{"formula": "GaO4Sb", "sg": "No. 216", "xc": "MACE-MPA-0 (machine-learned potential)", "bulk modulus [GPa]": 72}
{"formula": "AgAuSn8", "sg": "No. 21", "case": "biaxially strained by +2% in the (100) plane", "xc": "HSE06", "average volume per atom [Å^3/atom]": 26.0}